DFT results

Calculations on TaRu in P4/nmm with r²SCAN yield a resistivity from phonons at 300 K (in the basal plane) of 25.00 μΩ cm, a resistivity from phonons at 300 K (along c) of 57.25 μΩ cm, an electron-phonon coupling constant λ of 0.710 and an electrons' mean free path at 300 K of 4.429 nm. With r²SCAN, we obtain for Mo3N in P6322 a resistivity from phonons at 300 K (in the basal plane) of 67.57 μΩ cm, a resistivity from phonons at 300 K (along c) of 64.31 μΩ cm, an electron-phonon coupling constant λ of 1.035 and an electrons' mean free path at 300 K of 1.821 nm.